Computed values

formula  symmetry  functional  remark  energy of mixing ΔE_mix (reference states: Ga4AlP5 and Ga4AlN5, both in space group Imm2) [meV per atom]
AlGa4P4N  Cm  r²SCAN  doubtful: it includes the strain energy of another functional's geometry  142.2